1. Pb5SSe4 [I4/m]: DFT (LDA) (remark: doubtful: the gap is so narrow that the bands may be inverted) hole mass (harmonic mean over directions) 0.104 m_e
2. trigonal SnSrTeO6 [P312]: DFT (r2SCAN) hole mass (harmonic mean over directions) 4.292 m_e
3. orthorhombic Cd5S3Te2 [Imm2]: TPSS hole mass (harmonic mean over directions) 0.440 m_e
4. Zn4Te3Se [R-3m]: rVV10 hole mass (harmonic mean over directions) 0.424 m_e, shear modulus (Hill average) 14.01 GPa, Young's modulus (Hill average) 35.75 GPa, elastic constant C11 74.94 GPa, elastic constant C12 24.92 GPa, elastic constant C13 10.42 GPa
5. monoclinic Pb4O2SBr2 [C2/m]: vdW-DF-cx hole mass (harmonic mean over directions) 1.335 m_e
6. tetragonal BaSe2S [P-421m]: PBEsol+D3(BJ) hole mass (harmonic mean over directions) 0.688 m_e
7. monoclinic Hf5SSe9 [Cm]: rev-vdW-DF2 hole mass (harmonic mean over directions) 0.297 m_e
8. MgHgSi2P4 [I-4]: mBJ hole mass (harmonic mean over directions) 0.842 m_e
9. orthorhombic Na2KP [Pmmn]: HSE12 (remark: doubtful) hole mass (harmonic mean over directions) 1.139 m_e
10. rhombohedral YCaPS [R3m]: DFT-PBEsol hole mass (harmonic mean over directions) 0.407 m_e, shear modulus (Hill average) 49.19 GPa, Young's modulus (Hill average) 119.9 GPa, elastic constant C11 137.0 GPa, elastic constant C12 36.01 GPa, elastic constant C13 43.24 GPa
11. monoclinic Rb2Se5 [C2/m]: DFT-PBEsol hole mass (harmonic mean over directions) 0.468 m_e, shear modulus (Hill average) 10.48 GPa, Young's modulus (Hill average) 26.43 GPa, Poisson's ratio (Hill average) 0.261, longitudinal speed of sound in a polycrystal 2.683 km/s
12. monoclinic Pb2SrB3P3O15 [C2]: DFT (r2SCAN) (remark: doubtful) hole mass (harmonic mean over directions) 1.931 m_e
13. tetragonal LiAlS2 (lithium aluminum disulfide) [I-42d]: AM05 hole mass (harmonic mean over directions) 0.727 m_e
14. trigonal MgI2 (magnesium diiodide) [P3m1], isolated sheet, number of layers: 4: rVV10 hole mass (harmonic mean over directions) 2.659 m_e
15. monoclinic Sb4TeSe5 [Cm]: r2SCAN+D3(BJ) (remark: doubtful: the gap is so narrow that the bands may be inverted) hole mass (harmonic mean over directions) 0.532 m_e
16. trigonal Al6As5N [P31m]: DFT (r2SCAN) hole mass (harmonic mean over directions) 0.340 m_e, median energy of the optical transitions 4.959 eV, energy of mixing from AlN and AlAs in the P63mc structure 111.7 meV/atom